Simulation summary

HSE run on chalcopyrite LiInS2 (space group I-42d) finished: magnetic moment = 0.00 Bohr magnetons per atom
r2SCAN+U+rVV10 run on monoclinic Pd₃Mo₂Cl₁₂ (space group P2/m, #10) finished: magnetic moment = 0.24 Bohr magnetons per atom
GGA-PBE run on Pd8As (space group Cmmm) finished: magnetic moment = 0.00 Bohr magnetons per atom
GGA-PBE run on hexagonal CoPt (space group P6₃/mmc, #194) finished: magnetic moment = 1.09 Bohr magnetons per atom; vs measured: CoPt (CuAu type, P4/mmm): saturation moment per atom 1 μB (0 K, ordered state)
GGA-PBE run on monoclinic CsTl₄Br₅ (space group C2/m, #12) finished: magnetic moment = 0.00 Bohr magnetons per atom
r²SCAN run on orthorhombic NbCuBe₄ (space group Cmmm, #65) finished: magnetic moment = 0.00 Bohr magnetons per atom
r²SCAN run on hexagonal BaPd₃Ga₂ (space group P6/mmm, #191) finished: magnetic moment = 0.00 Bohr magnetons per atom
HSE run on rhombohedral KYBe₂F₈ (space group R32, #155) finished: magnetic moment = 0.00 Bohr magnetons per atom
r²SCAN run on MgRh2Tl (space group Fm-3m) finished: magnetic moment = 0.00 Bohr magnetons per atom
r2SCANh run on Mg3NiS4 (space group Pm-3m) finished: magnetic moment = 0.00 Bohr magnetons per atom
r²SCAN run on RuSbAs (space group P21/c) finished: magnetic moment = 0.00 Bohr magnetons per atom
r2SCAN+rVV10 run on tetragonal Cd₂PoTe (space group I-42d, #122) finished: magnetic moment = 0.00 Bohr magnetons per atom